Computed values

r2SCAN run on Lu3Au3Bi4 (I-43d) finished: computed band gap = 0.4 eV
DD-r²SCANH with spin-orbit coupling run on BeAlSnP3 (Imm2) finished: computed band gap = 2.0 eV
HSE06 run on CuAu-ordered Ga2SbAs finished: computed band gap = 0.7 eV; vs experiment: GaAs0.5Sb0.5 (alloy, F-43m): band gap 0.81 eV
HSE06 run on HgTaHS2 (P-6m2) finished: computed band gap = 0.6 eV